HSE06 on r²SCAN geometries predicts that an O atom (bonded to 1 In, 1 Ga and 2 Zn; 3.91 Å from the defect) at an O vacancy (charge +2; the missing O was bonded to 1 In, 1 Ga and 1 Zn; nearest metals Ga at 2.1 Å, In at 2.5 Å, Zn at 2.5 Å, In at 3.3 Å and Ga at 3.4 Å) in amorphous InGaZnO4 of low density (4.75 g/cm³) (remark: such values missed their lab check; a learned potential made the glass) has a ¹⁷O quadrupolar coupling constant C_Q of -1.47 MHz.